When the (0001) facet of A7 Sb (11.0 Å slab) is calculated with DFT-PBEsol (remark: doubtful: the k-mesh, or the interpolation on it, may be too coarse), the mean density of states in a window of roughly ±0.2 eV centred on E_F is 0.076 states/eV per atom.
When the (11-20) facet of Si2CGe (R3m, No. 160) (10.1 Å slab) is calculated with DFT-r2SCAN, the mean density of states in a window of roughly ±0.2 eV centred on E_F is 0.251 states/eV per atom.